- tetragonal ScGaTeO6 (P4_2nm, No. 102): r²SCAN formation energy -2.16 eV per atom
- tetragonal AgCu2Cd2V3O12 (I4_1/a, No. 88): r²SCAN shear modulus 29 GPa, Young's modulus 78 GPa
- cubic Cs2RbBiTe3 (201) surface (P2_13, No. 198): r2SCAN+rVV10 surface energy 0.26 J/m²
- cubic Ag2S (Pn-3m, No. 224): HSE06 calculated band gap 2.73 eV; vs experiment: Ag2S (low-temperature monoclinic, P21/c): band gap 1.0 eV (298 K)
- trigonal Sc3As2Te (P-3m1, No. 164), spin-orbit: if heavy: the Boltzmann equation for a metal (r2SCAN, scaled by Ziman's formula, with PBEsol's spin-orbit correction) phonon-limited resistivity at 77 K by Ziman's formula in r2SCAN, with any correction for spin-orbit coupling 2.24 μΩ cm
- trigonal In2SnSe4 (0001) surface (P-3m1, No. 164): r²SCAN ionization energy 4.88 eV
- RbAg3Au2 (Cmcm): r²SCAN phonon-limited resistivity at 300 K 14.4 μΩ cm
- orthorhombic Zr6Ta2O17 (Ima2, No. 46): r²SCAN shear modulus 96 GPa, Young's modulus 249 GPa